First-principles data

crystal  symmetry  case  functional  remark  result
amorphous Si3N4 with 4.3 NH2 and 4.3 NH per 100 Å² of surface  -  reaction N-H* + HfCl4 → N-HfCl3* + HCl at a full inhibitor layer of methanesulfonic acid (bound by MeSO3H + NH2* → CH3SO3* + NH3; 3.4 per nm²), 1.16 nm² cell  r2SCAN+rVV10  not checked against measurements; its edge-sharing tetrahedra may be unusually reactive; one patch of a glass that a learned potential made; the slab has a lower form  transition-state energy (relative to the separated reactants) 0.80 eV; activation barrier (from the adsorbed state) 2.21 eV; shift of the transition-state energy by the inhibitor (inhibited less uninhibited surface, each at its best site) 2.09 eV; reaction energy (from the separated reactants to the adsorbed products) -0.33 eV; reaction energy (from the separated reactants to the separated products) -0.05 eV
the gas-phase reaction CoCl2(SMe2) → CoCl2 + Me2S  -  -  ωB97M-V//PBE0-D3(BJ)  this method missed its lab check  bond dissociation enthalpy at 298 K 87.6 kJ/mol; Gibbs energy of reaction at 298 K and 1 bar 50 kJ/mol; Gibbs energy of reaction at 500 K and 1 bar 24 kJ/mol; Gibbs energy of reaction at 700 K and 1 bar -3 kJ/mol
a shorted capacitor of wurtzite AlN (0001) between Pt(001) electrodes  -  8 cation planes thick, fcc Pt strained to fit the film, abrupt single-domain model  r2SCAN+rVV10  not checked against measurements  lower principal strain of the electrode to fit the film (positive if tensile) -3.5 %; higher principal strain of the electrode to fit the film (positive if tensile) -2.5 %
4H-SiC  P63mc  Mg on Si's site next to interstitial H, 4H polytype, charge 0, spin 1/2, on the quasi-cubic site of Si, about C1 symmetry  r2SCAN on HSE06 geometries  -  net spin on all the C atoms 0.93 electrons; net spin on all the H atoms 0.00 electrons; net spin on all the Mg atoms 0.05 electrons; net spin on all the Si atoms 0.02 electrons
hydroxylated α-Al2O3(0001) slab bearing 15.3 bridging OH per square nanometer of surface  -  band of the Si-O stretch of O bonded to two Al and Si (one mode per cell) at the reacting site after the step O-H* + SiCl4 → O-SiCl3* + HCl, 1.4 nm² cell  rev-vdW-DF2  not checked against measurements; the product may have lower forms  infrared intensity (per cell, field normal to the surface) 150 km/mol
gas-phase reaction Te(NHMe)2 → TeH(NHMe) + HN=CH2  -  -  transition-state theory on r2SCAN-D4//PBE0-D3(BJ)  not checked against measurements  log10 of the high-pressure rate constant in s⁻¹ (200 °C) -5.5; log10 of the high-pressure rate constant in s⁻¹ (300 °C) -2.2; log10 of the high-pressure rate constant in s⁻¹ (400 °C) 0.1
InGaZnO4 with an amorphous structure  -  O atom (bonded to 3 In and 1 Ga; 3.15 Å from the defect) at an O vacancy holding two H (charge 0; as two H on metals; the missing O was bonded to 1 In and 2 Ga; nearest metals Ga at 2.0 Å, Ga at 2.0 Å, In at 2.4 Å, Zn at 2.9 Å and Zn at 3.0 Å)  LAK on r2SCAN geometries  such values missed their lab check; a learned potential made the glass  quadrupole coupling C_Q of ¹⁷O 2.44 MHz
cubic BP  -  Al-for-B substitution, neutral, 1e20 defects/cm³  r2SCAN + T-matrix and Boltzmann transport  this method missed its lab check  lattice thermal conductivity at 300 K (free paths limited by boundaries to 20 nm) 26.8 W/(m K); lattice thermal conductivity at 300 K (free paths limited by boundaries to 100 nm) 61.1 W/(m K); lattice thermal conductivity at 300 K (free paths limited by boundaries to 1000 nm) 121 W/(m K)
alpha-quartz GeO2  -  defect pair of H in an interstitial position and a F-for-O substitution, in its lowest form at each charge  DD-r2SCAN  not checked against measurements  relaxation volume (charge 0) 13.4 Å³; slope of the formation energy with tensile biaxial strain in the (001) plane (charge 0) -29 meV/%; slope of the formation energy with tensile strain under uniaxial stress along [100] (charge 0, minimum over orientations) -19 meV/%; slope of the formation energy with tensile strain under uniaxial stress along [100] (charge 0, maximum over orientations) -1 meV/%
clean NiSi(010) facet (space group No. 62 in the Pnma setting, shortest lattice vector b)  -  reaction MoOCl4 → MoOCl3* + Cl*, 1.13 nm² cell, gas at 10 Pa  transition-state theory on rev-vdW-DF2//r2SCAN+rVV10  this method missed its lab check on sticking probabilities; a structure isn't fully relaxed; the path was followed in a higher electronic state; the product can fall back, so it assumes a further step that takes 1 s; the slab has a lower form  log10 of the net rate per site in s⁻¹, ignoring competing reactions (150 °C) 4.2; log10 of the net rate per site in s⁻¹, ignoring competing reactions (250 °C) 4.0; log10 of the net rate per site in s⁻¹, ignoring competing reactions (350 °C) 3.6; log10 of the net rate per site in s⁻¹, ignoring competing reactions (450 °C) 3.2
pristine (100) surface of TiN  -  W(CO)6 adsorbed on a full inhibitor layer of butanethiol (bound by BuSH → C4H9S* + ½ H2; 5.6 per nm²), 1.78 nm² cell  optB88-vdW//r2SCAN+rVV10  not checked against measurements; its electronic state is in doubt; the reference layer relaxed to a lower form  molecular adsorption energy (negative if bound) -0.43 eV
conversion of surface-bound Sc(C5H5)2Cl and Al(CH3)2 into surface-bound Sc(C5H5)2 and Al(CH3)2Cl on the Al3Sc(111) slab with mixed Al/Sc termination  -  -  harmonic transition-state theory on r2SCAN+rVV10//rev-vdW-DF2  the same calculation in rev-vdW-DF2 missed its lab check on barriers; the saddle is only one stage's, and another may be higher; DFT didn't follow the whole path  log10 of the forward rate constant in s⁻¹ (200 °C, per site at unit coverages) 6.8; log10 of the forward rate constant in s⁻¹ (300 °C, per site at unit coverages) 7.7; log10 of the forward rate constant in s⁻¹ (400 °C, per site at unit coverages) 8.4; log10 of the backward rate constant in s⁻¹ (300 °C, per site at unit coverages) 9.3
Ga2O3 with an amorphous structure  -  O atom (bonded to 3 Ga; 3.29 Å from the defect) at interstitial H (charge -1; as a hydroxyl; nearest metals Ga at 2.6 Å, Ga at 2.6 Å, Ga at 2.8 Å, Ga at 2.9 Å and Ga at 3.1 Å)  LAK on r2SCAN geometries  such values missed their lab check; a learned potential made the glass; metals trap two of the electrons, and in HSE06 such forms are almost never as stable as charge +1; includes a lasting rearrangement of the glass  quadrupole coupling C_Q of ¹⁷O 6.21 MHz
zircon (ZrSiO4)  -  O vacancy, charge +2, atom: Si with 4 O at 1.60 to 1.75 Å, 2.5 Å from the defect  r2SCAN ΔSCF  such values missed their lab check; the frozen core may make Si's shifts 10 to 20% too large  core-level Si 2p binding-energy shift (relative to the perfect crystal) 0.93 eV; initial-state part of the Si 2p shift (relative to the perfect crystal) 0.92 eV; final-state (screening) part of the Si 2p shift (relative to the perfect crystal) 0.01 eV
amorphous SiO2 dried to 1.4 free OH per nm², with strained Si atoms exposed  -  reaction MoOCl4 → MoOCl3* + Cl*, 1.45 nm² cell, gas at 10 Pa  transition-state theory on r2SCAN+rVV10  this method missed its lab check on sticking probabilities; a higher saddle may lie on the way; an upper limit; no saddle was found; one patch of a glass that a learned potential made; the slab has a lower form  log10 of the net rate per site in s⁻¹, ignoring competing reactions (150 °C) 4.2; log10 of the net rate per site in s⁻¹, ignoring competing reactions (250 °C) 4.2; log10 of the net rate per site in s⁻¹, ignoring competing reactions (350 °C) 4.1; log10 of the net rate per site in s⁻¹, ignoring competing reactions (450 °C) 4.1
the aqueous cleavage of the Si-N bond of Si(NH2)(OH)2-N(SiH3)2 (a cluster model of silicon nitride) by OH⁻  -  3 further explicit waters, etchant at 1 mol/L, associative path  LC-ωPBE-D3(BJ)/SMD//B3LYP-D4  this method missed its lab check  Gibbs energy of the fourth transition state relative to the separated reactants (Si-N breaks, 25 °C) 54.4 kJ/mol; Gibbs energy of the product complex relative to the separated reactants (25 °C) -14.6 kJ/mol
Sc(OH)2⁻ + OH channel of dissociative attachment to Sc(OH)3 in the gas phase  -  -  B2GP-PLYP-D3(BJ)//ωB97X-D3(BJ)  not checked against measurements  thermochemical threshold energy at 0 K 4.82 eV
orthorhombic Ta3N5  -  Cu-for-Ta substitution, on the 8f site with 6 N neighbours at a mean 2.09 Å  r2SCAN  -  Bader charge of the Cu atom (defect charge +2) 1.09 e; Bader charge of the Cu atom (defect charge +1) 1.02 e; Bader charge of the Cu atom (defect charge -3) 1.03 e; Bader charge of the Cu atom (defect charge -4) 0.81 e
amorphous 4:2:3 indium-gallium-zinc oxide  -  O atom (bonded to 3 In and 1 Zn; 2.93 Å from the defect) at an O vacancy holding one H (charge +1; as H on metal; the missing O was bonded to 3 In and 1 Zn; nearest metals In at 2.1 Å, In at 2.3 Å, Zn at 2.4 Å, In at 2.7 Å and Zn at 3.1 Å)  LAK on r2SCAN geometries  such values missed their lab check; a learned potential made the glass  quadrupole coupling C_Q of ¹⁷O 2.27 MHz
bare W(110) slab  -  reaction Ta(NMe2)5 → Ta(NMe2)4* + NMe2* (Ta(NMe2)5 = pentakis(dimethylamido)tantalum) at a full inhibitor layer of acetylacetone (enol) (bound by Hacac → C5H7O2* + ½ H2; 2.7 per nm²), less one molecule per cell,, 1.48 nm² cell, gas at 10 Pa  transition-state theory on r2SCAN+rVV10  not checked against measurements; with estimated vibrations  Arrhenius activation energy of the reaction from the adsorbed state (250 °C) 1.29 eV; log10 of the prefactor of the reaction from the adsorbed state in s⁻¹ (250 °C) 9.6; log10 of the rate constant of the reaction from the adsorbed state in s⁻¹ (250 °C) -2.8; log10 of the forward rate per site in s⁻¹, ignoring the reverse reaction (250 °C) -8.8
amorphous 5:1:6 indium-gallium-zinc oxide  -  Ga atom (neighbours O at 1.82, 1.82 and 1.82 Å; H at 1.66 Å; nearest metal Zn at 3.10 Å; 1.66 Å from the defect) at an O vacancy holding two H (charge 0; as two H on metals; the missing O was bonded to 2 In and 1 Ga; nearest metals Ga at 1.8 Å, In at 2.1 Å, Zn at 3.0 Å, In at 3.2 Å and Zn at 3.4 Å)  r2SCAN  not checked against measurements; a learned potential made the glass; includes a lasting rearrangement of the glass; with the core hole its sign may differ  initial-state Ga 1s binding-energy shift (relative to its element's mean in the defect-free film) 0.42 eV; initial-state Ga 1s binding-energy shift (relative to the same atom without the defect) 0.21 eV
gas-phase reaction SiH3(OiPr) → SiH4 + Me2CO  -  -  CCSD(T)//PBE0-D3(BJ)  not checked against measurements  reaction enthalpy at 298 K 134.1 kJ/mol
5-layer stack of WS2 in AbA BcB CaC BcB CaC stacking  -  sites lettered from the bottom, anions in capitals  rev-vdW-DF2 with spin-orbit coupling  not checked against measurements  conduction band minimum relative to the vacuum above (at 0.53 of the way from Γ to K) -4.437 eV; share of the conduction band minimum on layer 1 from the bottom 22 %; share of the conduction band minimum on layer 2 from the bottom 30 %; share of the conduction band minimum on layer 3 from the bottom 22 %; share of the conduction band minimum on layer 4 from the bottom 21 %; share of the conduction band minimum on layer 5 from the bottom 6 %
orthorhombic CaSi  #63  antisite Ca on the Si sublattice  LAK + defect scattering theory  not checked against measurements  residual resistivity in the dilute limit (averaged over directions) 106 μΩ cm per at.%